First-principles data

At the r2SCAN+rVV10 level, a top Al atom (originally bonded to 3 F and 3 O) carrying 2 I (the surface has 2 F fewer) on fluorinated alpha-Al<sub>2</sub>O<sub>3</sub>(0001), 10.2 F/nm² (with surface reconstruction, 1.37 nm² surface cell) (remark: a state may be metastable; the starting site has a lower form; the surface has many rebuilt forms, and lower ones may exist) shows a Bader net atomic charge (NAC) of Al of 2.52 e, a summed ligand Bader charge of -1.43 e, an outward shift of the Al atom of -0.05 Å, a minimum Al-surface bond length of 1.74 Å and a number of remaining Al–surface bonds of 4.